{"formula": "Zr4FePd", "sg": "P4/mcc", "xc": "DFT (r2SCAN)", "average Bader charge of Zr [e]": 0.80, "average Bader charge of Fe [e]": -1.66, "average Bader charge of Pd [e]": -1.53}
{"formula": "Cs₂NiMnS₄", "sg": "Fddd", "xc": "r2SCAN+rVV10", "average Bader charge of Cs [e]": 0.82, "average Bader charge of Ni [e]": 0.65, "average Bader charge of Mn [e]": 1.17, "average Bader charge of S [e]": -0.87}
{"formula": "Ba3Ag2In3", "sg": "C2/m", "xc": "DFT (r2SCAN)", "average Bader charge of Ba [e]": 1.18, "average Bader charge of Ag [e]": -0.69, "average Bader charge of In [e]": -0.72}
{"formula": "C₁₀H₁₄Cl₄N₄Zn", "sg": "C2/c", "xc": "r2SCAN+rVV10", "average Bader charge of Zn [e]": 1.16, "average Bader charge of C [e]": 0.31, "average Bader charge of N [e]": -1.33, "average Bader charge of H [e]": 0.27, "average Bader charge of Cl [e]": -0.70}
{"formula": "BaCoBr4", "sg": "I41/amd", "xc": "r2SCAN+U+rVV10", "average Bader charge of Ba [e]": 1.58, "average Bader charge of Co [e]": 1.11, "average Bader charge of Br [e]": -0.67}
{"formula": "ErSeI", "sg": "Pmmn", "xc": "r2SCAN+rVV10", "average Bader charge of Er [e]": 1.90, "average Bader charge of Se [e]": -1.27, "average Bader charge of I [e]": -0.64}
{"formula": "Li14Mn2S9", "sg": "P-3", "xc": "DFT (r2SCAN)", "average Bader charge of Li [e]": 0.88, "average Bader charge of Mn [e]": 1.13, "average Bader charge of S [e]": -1.63}
{"formula": "warwickite-type CoFeO(BO₃)", "xc": "r2SCAN+U", "average Bader charge of Co [e]": 1.46, "average Bader charge of Fe [e]": 1.93, "average Bader charge of B [e]": 2.41, "average Bader charge of O [e]": -1.45}
{"formula": "Mg₃RhIr₂In₃", "sg": "P6̄2m", "xc": "DFT (r2SCAN)", "average Bader charge of Mg [e]": 1.60, "average Bader charge of Rh [e]": -1.24, "average Bader charge of Ir [e]": -1.99, "average Bader charge of In [e]": 0.14}
{"formula": "tetragonal spinel LiZnNbO4", "sg": "P4322", "xc": "DFT (r2SCAN)", "average Bader charge of Li [e]": 0.90, "average Bader charge of Zn [e]": 1.37, "average Bader charge of Nb [e]": 2.84, "average Bader charge of O [e]": -1.28}
{"formula": "K₃TlS₃", "sg": "C2/m", "xc": "r2SCAN+rVV10", "average Bader charge of K [e]": 0.82, "average Bader charge of Tl [e]": 0.84, "average Bader charge of S [e]": -1.10}
{"formula": "Mg4MnTa3N8", "sg": "R-3m", "xc": "DFT (r2SCAN)", "average Bader charge of Mg [e]": 1.73, "average Bader charge of Mn [e]": 1.41, "average Bader charge of Ta [e]": 2.45, "average Bader charge of N [e]": -1.96}